DFT results

Compound  Symmetry  Case  Theory  Remark  Substitution energy [eV]
SiSn  No. 156  Bi dopant on a Sn site (site 1 of 3), 1 out of 12  DFT (LDA)  doubtful: it includes the strain energy of another functional's geometry  1.00
Cd₄Mg₂S₅Se  No. 156  In dopant on a Mg site (next to 1 S and 3 Se), 1 out of 6  DFT (LDA)  doubtful: it includes the strain energy of another functional's geometry  2.60
Ge₇Si₅  No. 156  Sb dopant on a Si site (site 4 of 5), 1 out of 15  DFT (LDA)  doubtful: it includes the strain energy of another functional's geometry  0.83
GeN₈Si₅  No. 6  O dopant on a N site (site 6 of 8), 1 out of 16  DFT-PBEsol  -  0.88
NbSiC2  P3m1  Ta substituting for Nb (site 2 of 2), 1 in 8  DFT-r2SCAN  -  -0.17
NZr₂  No. 136  C dopant on a N site, 1 out of 8  DFT-PBE  doubtful: it includes the strain energy of another functional's geometry  1.90
CaF₄Mg  No. 123  Sc dopant on a Ca site, 1 out of 4  DFT-r2SCAN  -  1.81
rock-salt InN  Fm-3m  Zr substituting for In, 1 in 16  PET-OMat-S (machine-learned potential)  -  -3.93
rocksalt titanium monocarbide  -  W dopant on a Ti site, 1 out of 16  DFT-PBEsol  -  0.86
infinite-layer CaCuO₂  -  Bi dopant on a Cu site, 1 out of 8  DFT-PBEsol  -  0.74
gray selenium (Se)  -  substitutional Sb, 1 out of 27  r²SCAN+rVV10  doubtful: it includes the strain energy of another functional's geometry  -0.16
GaInO₆Zn₃  No. 160  Mg dopant on an In site, 1 out of 4  DFT-PBE  doubtful  -0.43
N₄Nb₃Ta  No. 8  O dopant on a N site (next to 6 Nb), 1 out of 12  DFT-PBEsol  -  -0.87
Si₄Ti₃Zr  No. 6  Sc dopant on a Zr site, at a (100) biaxial strain of -2.4% (ordered structure's axes), site fraction 1/4  r²SCAN+D3(BJ)  doubtful: it includes the strain energy of another functional's geometry  0.28
CdHgSSe  No. 160  Au dopant on a Cd site, 1 out of 7  DFT-PBEsol  -  1.90
tetragonal BaO2  I4/mmm  Sr substituting for Ba, 1 in 8  DFT-PBE  -  0.20
Ca₂Ge₃H₂Zn  No. 6  Rb dopant on a Ca site (site 1 of 2), 1 out of 8  DFT-PBE  -  1.85
TaSnSe4  P2/m  In substituting for Sn, 1 in 4  rev-vdW-DF2  -  -0.18
Al2O3  R-3  Sn substituting for Al (site 1 of 3), 1 in 16  revTPSS  doubtful: it includes the strain energy of another functional's geometry  7.28
S₂Se₂TiZr  No. 156  I dopant on a S site (site 3 of 4), 1 out of 12  PBE+D3(BJ)  -  0.54
CaPd₅  No. 191  Ag dopant on a Pd site (8-fold site), 1 out of 30  DFT-r2SCAN  -  0.20
Hf₃SSe₅  No. 156  Sn dopant on a Hf site (site 1 of 3), 1 out of 12  DFT (LDA)  doubtful: it includes the strain energy of another functional's geometry  3.63
fluorite-type platinum dialuminide  -  In dopant on an Al site, 1 out of 16  DFT-PBE  doubtful: it includes the strain energy of another functional's geometry  1.07
theta-CuGa2  P4/mmm  Si substituting for Ga, 1 in 16  PET-OMAD-S (machine-learned potential)  -  0.36
GeO₄Ti  No. 65  Nb dopant on a Ti site, 1 out of 4  DFT-PBEsol  doubtful: it includes the strain energy of another functional's geometry  1.72
Al₅Ga₃P₈  No. 156  S dopant on a P site (next to 2 Al and 2 Ga), 1 out of 16  DFT-PBEsol  -  0.21
C₃HfNbTa  No. 107  Sn dopant on a Nb site, 1 out of 5  PET-OMAD-S (machine-learned potential)  -  5.21
AlGa₄InP₆  No. 156  Fe dopant on a Ga site (site 1 of 4), 1 out of 12  optB88-vdW  doubtful: it includes the strain energy of another functional's geometry  1.51
GeO₈Sn₃  No. 71  Cl dopant on an O site (site 3 of 3), 1 out of 16  PBE+D3  doubtful: it includes the strain energy of another functional's geometry  3.21
HfO₈Zr₃  No. 25  N dopant on an O site (site 6 of 6), 1 out of 16  DFT (LDA)  -  5.82
ilmenite-type magnesium metagermanate  -  Zn dopant on a Mg site, 1 out of 8  WC  doubtful: it includes the strain energy of another functional's geometry  2.74
cesium calcium hydride  No. 166  Lu dopant on a Ca site, at a (111) biaxial strain of -1% (ordered structure's axes), site fraction 1/7  DFT-PBEsol  doubtful: it includes the strain energy of another functional's geometry  0.08